Calculated properties

## MgAc2O4 (space group I4/mmm)
r²SCAN results
average volume per atom: 14.7 Å^3/atom

## PbAlO3 (space group Pm-3m)
GGA-PBEsol results
average volume per atom: 10.7 Å^3/atom

## Ru4Rh5 (space group I4/mmm)
PET-OMAD-S (machine-learned potential) results
average volume per atom: 13.4 Å^3/atom

## PdNiTe (space group Pnma)
GGA-PBEsol results
average volume per atom: 16.2 Å^3/atom